First-principles data

At the r2SCAN+rVV10 level, a surface O atom (bonded to 2 Ti, and to In of the adsorbate; level with the adsorbate-free surface's top heavy atom; one of 2 alike) beside the adsorbed product of the step InMe3 → InMe2* + Me* on clean rutile TiO2(110) (areal coverage of 0.87 per square nanometer) (remark: the product may have lower forms) shows an O-Ti bond length (min) of 1.87 Å, a longest O–Ti bond length of 1.96 Å and an O–In(ads) bond length of 2.24 Å.